DFT results

Within r²SCAN+U, SrMnSeO6 (P312) is found to have a Curie–Weiss temperature of -6.2 K.